DFT results

Within SevenNet-l3i5 (machine-learned potential), CaAl<sub>2</sub>Ge<sub>2</sub>O<sub>8</sub> in P-3 is found to have a compression modulus of 87 GPa.

Within PET-OMat-S (machine-learned potential), BaAg2Ge3 in P6/mmm is found to have a C44 of 17.46 GPa, a Voigt-Reuss-Hill Poisson ratio ν<sub>VRH</sub> of 0.323, a v<sub>L</sub> (polycrystal) of 3.480 km s⁻¹, a polycrystalline shear wave velocity of 1.781 km s⁻¹ and a Θ<sub>D</sub> (elastic) of 208.8 K.

BeAg2SnTe4 in I-4 was studied in r2SCAN+D3(BJ), where its E<sub>form</sub> equals -0.21 eV per atom.

Within LDA, ordered Ba<sub>0.2</sub>Sr<sub>0.8</sub>O in C2/m is found to have a calculated band gap E<sub>g</sub> of 2.74 eV.

Within r2SCAN, TiIrZnAl in F-43m is found to have an E<sub>form</sub> of -0.76 eV per atom.

YZr<sub>2</sub>N<sub>3</sub> in I4/mmm (+1% biaxial strain in (001), no Poisson relaxation) was studied in r2SCAN+SOC, where its average DOS within approximately ±0.2 eV of the Fermi level equals 0.270 states/eV per atom, its strain energy per atom equals 4.452 meV atom⁻¹ and its average of the two in-plane principal stresses (tension taken as positive) equals 5.377 GPa.

Within PBEsol on HSE06 bands + spin-orbit coupling, rock-salt gallium mononitride in Fm-3m (-1% axial strain in the [001] direction) is found to have a direction-averaged μ<sub>e</sub> at 300 K of 857.5 cm²/(V s), a longitudinal electron mobility (parallel to stress, 300 K) of 533.1 cm²/(V s), an electron mobility μ<sub>e</sub> at 300 K averaged over directions normal to the stress axis of 1020 cm²/(V s), a directionally averaged hole mobility at 300 K of 83.87 cm²/(V s), a μ<sub>p</sub> (∥ stress, 300 K) of 99.89 cm²/(V s) and a 300 K mobility of holes averaged over directions perpendicular to the stress of 75.86 cm²/(V s). As measured, unstrained GaN (hexagonal, P63mc) has an electron mobility of 900 cm²/(V s) (298 K). As measured, unstrained GaN (wurtzite, P63mc) has a hole mobility of 30 cm²/(V s) (highest value).

Within TM, VGaF<sub>6</sub> in R-3 ((0001) plane strained biaxially by +0.75%) is found to have a largest single-site spin moment (m<sub>max</sub>) of 1.830 μ_B, a strain energy per atom of -0.304 meV atom⁻¹ and an average of the two in-plane principal stresses (tension taken as positive) of 0.343 GPa.